1. Al [Fm-3m], cleavage through a sheet of Zn on Al sites in the (111) plane, 3.63 Zn per nm² or 1 per 4 primitive cells of the plane, neutral cell, cut between atomic planes 2.30 Å apart: r²SCAN traction (at a rigid opening of 2.2 Å) 2.36 GPa
2. Cu [Fm-3m], cleavage through a sheet of Sn on Cu sites in the (111) plane, 4.52 Sn per nm² or 1 per 4 primitive cells of the plane, neutral cell, cut between atomic planes 2.06 Å apart: r²SCAN traction (at a rigid opening of 0.25 Å) 14.3 GPa, traction (at a rigid opening of 0.45 Å) 16.5 GPa, traction (at a rigid opening of 0.65 Å) 15.5 GPa, traction (at a rigid opening of 0.9 Å) 12.8 GPa, traction (at a rigid opening of 1.4 Å) 7.50 GPa, traction (at a rigid opening of 2.2 Å) 2.37 GPa
3. Co [P6$_3$/mmc], brittle cleavage along a (0001) sheet of Zn solutes occupying Co lattice sites, 4.78 Zn per nm² or 1 per 4 primitive cells of the plane, neutral cell, cut between atomic planes 1.98 Å apart: GGA-PBEsol traction (at a rigid opening of 0.25 Å) 26.5 GPa, traction (at a rigid opening of 0.45 Å) 33.0 GPa, traction (at a rigid opening of 0.53 Å) 33.3 GPa, traction (at a rigid opening of 0.65 Å) 32.5 GPa, traction (at a rigid opening of 0.9 Å) 27.6 GPa, traction (at a rigid opening of 1.4 Å) 16.1 GPa
4. ZrC [Fm$\bar{3}$m], (100) cleavage, cut between atomic planes 2.36 Å apart, with Zr and C outermost on both sides: r²SCAN traction (at a rigid opening of 0.15 Å) 16.7 GPa, traction (at a rigid opening of 0.3 Å) 24.4 GPa, traction (at a rigid opening of 0.45 Å) 26.7 GPa, traction (at a rigid opening of 0.49 Å) 26.8 GPa, traction (at a rigid opening of 0.6 Å) 26.2 GPa, traction (at a rigid opening of 0.8 Å) 23.1 GPa
5. Ru [P63/mmc], cleavage through a sheet of Si on Ru sites in the (0001) plane, 3.95 Si per nm² or 1 per 4 primitive cells of the plane, neutral cell, cut between atomic planes 2.13 Å apart: r²SCAN traction (at a rigid opening of 0.25 Å) 30.9 GPa, traction (at a rigid opening of 0.45 Å) 36.5 GPa, traction (at a rigid opening of 0.65 Å) 34.9 GPa, traction (at a rigid opening of 0.9 Å) 29.9 GPa, traction (at a rigid opening of 1.4 Å) 18.1 GPa, traction (at a rigid opening of 2.2 Å) 6.40 GPa
6. Si [Fd$\bar{3}$m], brittle cleavage along a (111) sheet of In solutes occupying Si lattice sites, 1.95 In per nm² or 1 per 4 primitive cells of the plane, neutral cell, cut between atomic planes 2.36 Å apart: r²SCAN traction (at a rigid opening of 0.25 Å) 15.9 GPa, traction (at a rigid opening of 0.45 Å) 20.1 GPa, traction (at a rigid opening of 0.6 Å) 20.8 GPa, traction (at a rigid opening of 0.65 Å) 20.7 GPa, traction (at a rigid opening of 0.9 Å) 19.2 GPa, traction (at a rigid opening of 1.4 Å) 12.9 GPa
7. MgF$_2$ [P4$_2$/mnm], (110) cleavage, rutile-type structure, cut between atomic planes 0.69 Å apart, with F outermost on both sides: r²SCAN traction (at a rigid opening of 1.05 Å) 8.94 GPa, traction (at a rigid opening of 1.4 Å) 5.86 GPa, traction (at a rigid opening of 1.9 Å) 3.20 GPa, traction (at a rigid opening of 2.6 Å) 1.37 GPa, traction (at a rigid opening of 3.6 Å) 0.44 GPa
8. Ag [Fm$\bar{3}$m], brittle cleavage along a (111) sheet of Ge solutes occupying Ag lattice sites, 3.42 Ge per nm² or 1 per 4 primitive cells of the plane, neutral cell, cut between atomic planes 2.37 Å apart: r²SCAN traction (at a rigid opening of 2.2 Å) 2.36 GPa
9. Si$_3$N$_4$ [P6$_3$/m], brittle cleavage on a (10$\bar{1}$0) plane containing an interstitial hydrogen layer, β-Si3N4-type structure, 9.06 H per nm² or 2 per primitive cell of the plane, neutral cell, cut between atomic planes 1.24 Å apart, with Si outermost on both sides: r²SCAN traction (at a rigid opening of 2.2 Å) 1.41 GPa
10. NbAl$_3$ [I4/mmm], (001) cleavage, D022 structure, cut between atomic planes 2.14 Å apart, with Al outermost on one side and Nb and Al on the other: r²SCAN traction (at a rigid opening of 1.05 Å) 25.9 GPa, traction (at a rigid opening of 1.4 Å) 19.0 GPa, traction (at a rigid opening of 1.9 Å) 10.2 GPa, traction (at a rigid opening of 2.6 Å) 3.47 GPa, traction (at a rigid opening of 3.6 Å) 0.73 GPa
11. TiAl$_3$ [I4/mmm], (110) cleavage, D022 structure, cut between atomic planes 1.35 Å apart, with Al outermost on one side and Ti and Al on the other: r²SCAN (remark: r2SCAN probably overstates the clean faces' magnetism) traction (at a rigid opening of 0.15 Å) 13.4 GPa, traction (at a rigid opening of 0.3 Å) 20.9 GPa, traction (at a rigid opening of 0.45 Å) 24.7 GPa, traction (at a rigid opening of 0.6 Å) 25.9 GPa, traction (at a rigid opening of 0.8 Å) 25.1 GPa, traction (at a rigid opening of 1.05 Å) 21.8 GPa
12. NbC [Fm$\bar{3}$m], (110) cleavage, cut between atomic planes 1.58 Å apart, with Nb and C outermost on both sides: r²SCAN (remark: r2SCAN probably overstates the clean faces' magnetism) traction (at a rigid opening of 1.4 Å) 26.2 GPa, traction (at a rigid opening of 1.9 Å) 14.7 GPa, traction (at a rigid opening of 2.6 Å) 6.29 GPa, traction (at a rigid opening of 3.6 Å) 1.83 GPa